1. AuPdV (Pnma): a learned potential, Reuss's bound at 300 K, on a structure that the potential relaxed and DFT didn't MLFF Reuss bound on the bulk modulus at room temperature 181.1 GPa
2. I2O5Sc2Sr3 (I213): DD-r2SCANH with spin-orbit coupling DD-r²SCANH direct–fundamental gap difference E_g,dir − E_g 0.21 eV